Computed values

Compound & Symmetry & Case & Theory & Remark & Result \\
\hline
gaseous GeF2(NH2)2⁻ & - & doublet, anion of: diaminodifluorogermane & ωB97X-D3(BJ) & - & ZPE 1.510 eV \\
InGaZnO$_{4}$ (amorphous, low density, 5.53 g/cm³) & - & In atom (neighbours O at 2.10, 2.11 and 2.13 Å; nearest metal Zn at 3.08 Å; 2.24 Å from the defect) with the most spin in its sphere at an O vacancy holding one H (charge 0; as H on metal; the missing O was bonded to 1 In, 1 Ga and 2 Zn; nearest metals Ga at 1.9 Å, Zn at 2.0 Å, In at 2.2 Å, Zn at 2.7 Å and Ga at 3.5 Å) & r²SCAN & a learned potential made the glass; it may ionize in a larger cell; this form is never the stable one in HSE06 & l = 0 component of the spin population in the atom's PAW augmentation sphere 0.204 electrons; p component of the local spin magnetization in the PAW sphere 0.082 electrons; d component of the site-projected spin magnetisation (PAW sphere) -0.003 electrons \\
adsorbate-free Ir(111) & - & surface Ir atom (bonded to 9 Ir, and to Hf of the adsorbate; 0.1 Å above the adsorbate-free surface's top heavy atom) beside the adsorbed product of the step Hf(NMe2)4 → Hf(NMe2)3* + NMe2*, adsorbate coverage of 0.98 per nm² & PBEsol ΔSCF on r2SCAN+rVV10 geometries & its lab check passed, but had no case like this; the product may have lower forms & E$_{B}$(Ir 4f7/2) (E$_{F}$ = 0, calibrated to one experimental line) 60.38 eV; Ir 4f7/2 binding energy shift relative to the substrate peak -0.43 eV \\
clean α-Al$_{2}$O$_{3}$(0001) surface & - & ordered monolayer of the amine C6H7N (R-NH2 → RNH2*, R = phenyl), coverage 2.56 molecules nm⁻², 1 per surface cell & rev-vdW-DF2 & not checked against measurements & energy change per molecule on reaction of the gas with the uncoated surface (negative if energy is released) -1.86 eV; area-normalised energy of reaction between the uncoated substrate and the vapour (negative when exothermic) -4.8 eV/nm² \\
amorphous In-Ga-Zn oxide (In:Ga:Zn = 1:1:2) & - & O atom (bonded to 1 In, 1 Ga and 2 Zn at 1.86 to 2.26 Å), defect-free, quenched sample 1 & LAK on r2SCAN geometries & such values missed their lab check; a learned potential made the glass & ¹⁷O quadrupolar coupling constant C_Q 1.63 MHz \\
Si(OEt)4 adsorbed on amorphous Si3N4 with 4.3 NH2 and 4.3 NH per nm² & - & coverage 0.86 per nm², intact & r2SCAN+rVV10 & one small patch, and a learned potential made the glass; the surface is metastable, as it has a lower form & net Bader charge of the adsorbate -0.03 e; adsorption-induced change in vacuum level, ΔE$_{vac}$ -0.19 eV \\
α-Ga$_{2}$O$_{3}$ & R-3c & Ga-site Si, net charge +1 per defect, number density 1 x 10^20/cm^3, scattering by free charge carriers excluded & r2SCAN + T-matrix and Boltzmann transport & this method missed its lab check on dopants that give free carriers; the defect's scattering is probably a little low & mean phonon relaxation rate due to defect scattering at 1.5 THz 0.44 ns⁻¹; mean phonon relaxation rate due to defect scattering at 2 THz 1.9 ns⁻¹; mean phonon relaxation rate due to defect scattering at 3 THz 22 ns⁻¹; mean phonon relaxation rate due to defect scattering at 4 THz 55 ns⁻¹; mean phonon relaxation rate due to defect scattering at 6 THz 54 ns⁻¹; mean phonon relaxation rate due to defect scattering at 8 THz 81 ns⁻¹ \\
tellurium–hafnium neutral-atom pair in isolation & - & lowest state found, φ defined by V(r) = (Z_1Z_2e²/4πε_0r)φ(r) & scalar-relativistic r2SCAN & not checked against measurements; lacks spin-orbit coupling, which matters here & interatomic screening function at 1.1 Å separation 0.00386; interatomic screening function at 1.2 Å separation 0.00279; interatomic screening function at 1.3 Å separation 0.00200; interatomic screening function at 1.4 Å separation 0.00143; interatomic screening function at 1.5 Å separation 0.00103; interatomic screening function at 1.6 Å separation 0.000713 \\
the gas-phase dissociative ionization e⁻ + GeMe3(SiCl3) → GeMe3⁺ + SiCl3 + 2 e⁻ & - & - & ωB97M-V//ωB97X-D3(BJ) & not checked against measurements & minimum energy thermochemically required for the reaction at 0 K 9.61 eV \\
a-InGaZnO (In:Ga:Zn = 10:1:1) & - & O atom (bonded to 4 In; 2.99 Å from the defect) at an O vacancy holding one H (charge -1; as H on metal; the missing O was bonded to 3 In; nearest metals In at 2.1 Å, In at 2.2 Å, In at 2.4 Å, Ga at 2.9 Å and In at 3.5 Å) & LAK on r2SCAN geometries & such values missed their lab check; a learned potential made the glass; it may ionize in a larger cell; metals trap two of the electrons, and in HSE06 such forms are almost never as stable as charge +1; includes a lasting rearrangement of the glass & ¹⁷O quadrupolar coupling constant C_Q 1.12 MHz \\
GeSi3 & P-4m2 & P on Ge's site, an ordered alloy, in the growth that favours it most, with chemical potentials relative to the elements of -0.36 eV for P and 0 eV for Ge & r2SCAN with HSE06 band edges & not checked against measurements & charge-state +1 formation energy (E$_{F}$ at the VB maximum) -0.19 eV; formation energy (E$_{F}$ = E$_{g}$/2) 0.27 eV \\
a-InGaZnO (In:Ga:Zn = 1:3:2) & - & interstitial H (charge 0; with a neutral H atom or a hole on O) & r²SCAN & not checked against measurements; a learned potential made the glass; such forms are almost never the stable ones; most sites ionize in HSE06 & square root of the second central moment of the full In, Ga and H EPR hyperfine pattern (mean over 9 sites) 20.3 mT; narrowest overall EPR linewidth (standard deviation) from In, Ga and H hyperfine interactions across 9 sites 7.7 mT; highest root-mean-square width of the overall ESR hyperfine envelope from In, Ga and H nuclei among 9 sites 43.1 mT; 1σ scatter over 9 sites in the square root of the second central moment of the full ESR spectrum from In, Ga and H hyperfine splittings 10.3 mT \\
amorphous Ga-Zn oxide (Ga:Zn = 1:5) & - & 60 Zn atoms, defect-free, quenched sample 1 & r²SCAN & such values missed their lab check; a learned potential made the glass & mean absolute ⁶⁷Zn quadrupolar coupling constant C_Q over all sites 22.4 MHz; average absolute ⁶⁷Zn NQCC (C_Q) across the 3 sites bonded to 3 O atoms 51.7 MHz; average absolute ⁶⁷Zn NQCC (C_Q) across the 54 sites bonded to 4 O atoms 20.9 MHz; average absolute ⁶⁷Zn NQCC (C_Q) across the 3 sites bonded to 5 O atoms 20.0 MHz \\
3C-SiC & - & C-site H, net charge +3 per defect, number density 1 x 10^20/cm^3, scattering by free charge carriers excluded & r2SCAN + T-matrix and Boltzmann transport & this method missed its lab check on dopants that give free carriers; the defect's scattering is probably a little low; rough, as an atom is too loosely held to be harmonic & k$_{L}$ (T = 300 K, boundary scattering length 20 nm) 28.4 W/m·K; k$_{L}$ (T = 300 K, boundary scattering length 100 nm) 56.9 W/m·K; k$_{L}$ (T = 300 K, boundary scattering length 1000 nm) 85.0 W/m·K \\
freestanding (110)-oriented monoclinic Hf$_{0.5}$Zr$_{0.5}$O$_{2}$ (P21/c) thin film with a thickness of 6 cation layers & - & Hf and Zr alternating from plane to plane, clean and uncapped & HSE06 on r2SCAN+rVV10 geometries & not checked against measurements; the k-mesh can miss a band edge & electron affinity E$_{vac}$ − E$_{C}$ (bulk E$_{C}$, avg. of both faces) 1.37 eV \\
monoclinic (P21/c) ZrO2 with Al on 12.5% of the cation sites and Mo on 6.25% of the cation sites & - & stress-free, one quasi-random Zr26Al4Mo2O64 cell & r2SCAN+rVV10 & the monoclinic phase is strongly distorted & effective coordination number of aluminum 4.9; average bond distance of Al to its bonded neighbors 1.893 Å; effective coordination number of zirconium 6.4; average bond distance of Zr to its bonded neighbors 2.124 Å; effective coordination number of molybdenum 4.9; average bond distance of Mo to its bonded neighbors 1.886 Å \\